Computed values

Task: estimate the r2SCAN+rVV10 result for C₁₈H₁₀Br₂N₂O₂S (C2/c, no. 15).
Answer: atomic volume 11.2 Å³ per atom

Q: What does r2SCAN+rVV10 give for CH7CuN9 (C2/c)?
A: The ratio of bulk to shear moduli (K/G) is 2.27, the longitudinal speed of sound is 4.70 km s⁻¹, the transverse elastic wave velocity vt is 2.48 km s⁻¹, the mean acoustic wave velocity is 2.77 km s⁻¹, the θ_Debye is 398 K and the glass limit of κ_lat is 1.3 W m-1 K-1.

Task: estimate the r²SCAN result for the lanthanum nickel silver carbide La₂NiAgC (P4/mmm, no. 123).
Answer: interband imaginary permittivity ε″ at 3 eV 6.7 and interband imaginary permittivity ε″ at 5 eV 4.9

Q: What does r²SCAN give for intermetallic ZrCo₂Ni₄ (I4/mmm, no. 139)?
A: The interband imaginary permittivity ε″ at 0.5 eV is 104, the interband imaginary permittivity ε″ at 0.75 eV is 78, the interband imaginary permittivity ε″ at 1 eV is 56, the interband imaginary permittivity ε″ at 1.25 eV is 45, the interband imaginary permittivity ε″ at 1.5 eV is 34 and the interband imaginary permittivity ε″ at 2 eV is 27.

Q: What does r2SCAN+rVV10 give for LaAg₃(CN)₆·3H₂O (P6₃/mcm, no. 193)?
A: The average Bader charge of Ag is 0.46 e, the average Bader charge of La is 2.35 e, the average Bader charge of C is 0.86 e, the average Bader charge of O is -1.25 e, the average Bader charge of N is -1.49 e and the average Bader charge of H is 0.63 e.

Q: What does r2SCAN+rVV10 give for Ag2GeSiSe4 (Pmn21)?
A: The nearest-neighbour bond length d(Si–Se) is 2.26 Å, the nearest-neighbour bond length d(Ge–Se) is 2.52 Å and the nearest-neighbour bond length d(Ag–Se) is 2.62 Å.

Q: What does HSE give for ZnFe₂(SO₄)₄·14H₂O (P1̄, no. 2)?
A: The size of the largest magnetic moment inside any iron atomic sphere is 4.09 μ_B.

Q: What does r²SCAN give for intermetallic BaMgAl (I4/mmm, no. 139)?
A: The ΔEf is -0.16 eV per atom.

Task: estimate the r²SCAN result for terlinguaite (Hg₂OCl).
Answer: Hg 5d electron count per atom (filled states) 9.9, centre of gravity of the occupied Hg 5d states with respect to the top of the valence band -5.58 eV, O 2p electron count per atom (filled states) 5.2, centre of gravity of the occupied O 2p states with respect to the top of the valence band -2.46 eV, Cl 3p electron count per atom (filled states) 5.7 and centre of gravity of the occupied Cl 3p states with respect to the top of the valence band -1.84 eV

Task: estimate the r2SCAN+rVV10 result for Y₂SbTe (R3m, no. 160).
Answer: average Bader charge of Y 1.67 e, average Bader charge of Sb -1.90 e and average Bader charge of Te -1.44 e

Task: estimate the r²SCAN result for the strontium vanadium nitride SrVN₂ (P2₁/c, no. 14).
Answer: atomic volume 14.9 Å³ per atom

Task: estimate the r²SCAN result for the europium manganese oxide Eu₅Mn₂O₁₂ (C2/m, no. 12).
Answer: ΔEf -2.77 eV per atom

Task: estimate the r²SCAN result for intermetallic SrTiPd₆ (P4/mmm, no. 123).
Answer: Drude plasma frequency 3.12 eV, root mean square (RMS) electron velocity on the Fermi surface 3.83 ×10⁵ m/s, ρ0λ product 22.6 ×10⁻¹⁶ Ω m², minimum unscreened plasma frequency 2.94 eV, largest intraband plasma frequency 3.46 eV and ρλ product along the best axis 22.0 ×10⁻¹⁶ Ω m²

Task: estimate the r²SCAN result for intermetallic Ba₂Au₃Sn₅ (C2/c, no. 15).
Answer: nearest-neighbour bond length d(Au–Sn) 2.74 Å and nearest-neighbour bond length d(Ba–Sn) 3.56 Å

Task: estimate the r²SCAN result for the calcium silver nitride Ca₆Ag₃N (P2₁/c, no. 14).
Answer: N(EF) 0.46 per eV per atom

Q: What does r2SCAN shifted to the HSE06 gap give for lanthanum fluorosulfide (Pnma, no. 62)?
A: The optical absorption edge at 1 μm⁻¹ (direct transitions only) is 4.23 eV, the computed offset of the absorption onset above the band gap is 0.16 eV, the optical absorption edge at 10 μm⁻¹ (direct transitions only) is 4.50 eV, the direct-transition absorption coefficient α(589 nm) is 0.00 per μm and the theoretical maximum power conversion efficiency of a 0.5 μm thick solar cell from direct absorption is 0.0 %.